Calculated properties

| Compound | Space group | System | Method | Result |
|---|---|---|---|---|
| Hf2Ta3Si4 | Pnma | - | r²SCAN | formation energy -0.8 eV per atom |
| HfCoP(101) | Pnma | - | RPBE | adsorption energy of whole N2 in RPBE -0.96 eV |
| niobium tetratelluride | P4/ncc | - | r²SCAN+rVV10 | shear modulus 25 GPa; Young's modulus 63 GPa |
| Y3BiO6 | Ia-3 | - | HSE06 | theoretical least direct gap 3.53 eV; theoretical band gap with spin-orbit coupling 3.25 eV; density 6.18 g/cm³; energy above competing phases 42 meV/atom |
| LaY2ScNi4 | Pmm2 | - | r²SCAN | density 6.26 g/cm³; energy above competing phases 39 meV/atom; cohesive energy 4.69 eV/atom; states at Fermi level 0.63 per eV per atom |
| CaCu5V2O12(110) | Pn-3 | - | r²SCAN | surface energy 0.9 J/m² |
| CuIn4SbF20 | P-1 | (001) surface | HSE06, as a correction to r²SCAN+rVV10 | ionisation energy by HSE06 12.45 eV; electron affinity by HSE06 at the most stable face 9.70 eV |
| Be2Si2AsP3 | C2 | - | r²SCAN | bulk modulus 96 GPa |